DFT results

MgGa₂SiN₄(100) (space group I4̄2m), 9.1 Å film; HSE06 hybrid DFT (remark: doubtful: it includes the strain energy of another functional's geometry); surface energy per unit area 3.5 J m-2
Hf₂V₃Fe(101̄0) (space group P6₃/mmc), 4.4 Å film; DFT (PBEsol); surface energy per unit area 2.6 J m-2
FrNbF₆(112̄0) (space group R3̄), 8.1 Å film; DFT (PBEsol); surface energy per unit area 0.1 J m-2
GaAl₄PSb₄(100) (space group Imm2), 8.5 Å film; DFT-LDA (remark: doubtful: it includes the strain energy of another functional's geometry); surface energy per unit area 0.7 J m-2